Simulation summary

VRuO₅ (space group Cmcm) by r²SCAN+U → formation energy -1.70 eV per atom
Ta₃U (space group Fm3̄m) by r²SCAN → formation energy 0.18 eV per atom